{"formula": "BaZn(CN2)2", "sg": "Pbca", "xc": "r²SCAN", "nearest neighbours (C–N) [Å]": 1.23, "nearest neighbours (Zn–N) [Å]": 1.99, "nearest neighbours (Ba–N) [Å]": 2.87}
{"formula": "hexagonal Ba3SrNb2O9", "sg": "P6_3/m, no. 176", "xc": "r²SCAN", "nearest neighbours (Nb–O) [Å]": 1.89, "nearest neighbours (Sr–O) [Å]": 2.45, "nearest neighbours (Ba–O) [Å]": 2.69}
{"formula": "PbSnTe2", "sg": "P4/mmm", "xc": "r2SCAN+rVV10", "nearest neighbours (Pb–Te) [Å]": 3.21, "nearest neighbours (Sn–Te) [Å]": 3.21}
{"formula": "V6O13", "sg": "C2/m", "xc": "r²SCAN", "nearest neighbours (V–O) [Å]": 1.64}
{"formula": "orthorhombic Ba2YInTe5", "sg": "Cmc2_1, no. 36", "xc": "r2SCAN+rVV10", "nearest neighbours (In–Te) [Å]": 2.73, "nearest neighbours (Y–Te) [Å]": 2.99, "nearest neighbours (Ba–Te) [Å]": 3.47}
{"formula": "hexagonal Ti2TlC", "sg": "P6_3/mmc, no. 194", "xc": "r²SCAN", "nearest neighbours (Ti–C) [Å]": 2.13, "nearest neighbours (Ti–Tl) [Å]": 3.04}
{"formula": "tetragonal AgCd2AlTe4", "sg": "I-42m, no. 121", "xc": "r2SCAN+rVV10", "nearest neighbours (Al–Te) [Å]": 2.63, "nearest neighbours (Ag–Te) [Å]": 2.79, "nearest neighbours (Cd–Te) [Å]": 2.82}
{"formula": "FeSi-type RhSn", "xc": "r²SCAN", "nearest neighbours (Rh–Sn) [Å]": 2.69}
{"formula": "DyCuW2O8", "sg": "P-1", "xc": "r²SCAN", "nearest neighbours (W–O) [Å]": 1.77, "nearest neighbours (Cu–O) [Å]": 1.83, "nearest neighbours (Dy–O) [Å]": 2.27}
{"formula": "orthorhombic Sr2IrC", "sg": "Immm, no. 71", "xc": "r2SCAN+rVV10", "nearest neighbours (Ir–C) [Å]": 1.92, "nearest neighbours (Sr–C) [Å]": 2.69}
{"formula": "monoclinic Ca(NH2SO3)2·4H2O", "sg": "C2/c, no. 15", "xc": "r2SCAN+rVV10", "nearest neighbours (H–O) [Å]": 0.97, "nearest neighbours (N–H) [Å]": 1.02, "nearest neighbours (S–O) [Å]": 1.46, "nearest neighbours (Ca–O) [Å]": 2.42}
{"formula": "monoclinic Cu2CdGeSe3S", "sg": "Cm, no. 8", "xc": "r²SCAN", "nearest neighbours (Cu–S) [Å]": 2.27, "nearest neighbours (Ge–S) [Å]": 2.28, "nearest neighbours (Ge–Se) [Å]": 2.39, "nearest neighbours (Cd–S) [Å]": 2.57}
{"formula": "BaSe2", "sg": "I4/mmm", "xc": "r2SCAN+rVV10", "nearest neighbours (Se–Se) [Å]": 2.40, "nearest neighbours (Ba–Se) [Å]": 3.35}
{"formula": "tetragonal CaNi2As2", "sg": "I4/mmm, no. 139", "xc": "r²SCAN", "nearest neighbours (Ni–As) [Å]": 2.34, "nearest neighbours (Ca–As) [Å]": 3.15}
{"formula": "triclinic ordered Sb2Se2.625S0.375", "sg": "P-1, no. 2", "xc": "r2SCAN+rVV10", "nearest neighbours (Sb–S) [Å]": 2.46, "nearest neighbours (Sb–Se) [Å]": 2.59}
{"formula": "Bi2GeS4", "sg": "R-3m", "xc": "r2SCAN+rVV10", "nearest neighbours (Bi–S) [Å]": 2.71, "nearest neighbours (Ge–S) [Å]": 2.73}